| Formula | Space group | Theory | Result |
|---|---|---|---|
| La2BiTe | Fddd | DFT-r2SCAN | lattice constant a 9.296 Å; b lattice parameter 9.305 Å; lattice parameter c 13.17 Å; ρ 7.163 g/cm³; mean nearest-neighbour distance 3.281 Å |
| C4H4GaI3N2 | P-1 | HSE06+D3(BJ) | calculated bandgap energy 3.3 eV |